First-principles data

r2SCAN gives SrIr2 (111) (Fd-3m, cubic) a surface energy of 1.26 J/m2.

r2SCAN predicts that beta-tin (301) (remark: perhaps lowered by a distortion) has a surface energy of 0.49 J/m2. Experimentally, Sn (I41/amd) has a mean surface energy of 0.673 J/m² (at melting point, in vacuum, zero creep).